| Crystal | Space group | System | Theory | Remark | Result |
|---|---|---|---|---|---|
| Ba2BiTaO6 | Pmm2, no. 25 | - | MS2 | - | cell volume per atom 17.6 Å³ per atom |
| Hf2NbVO8F2 | Cm, no. 8 | under 2 GPa | DFT (r2SCAN) | doubtful | hole eff. mass (directional harmonic avg.) 5.998 mₑ |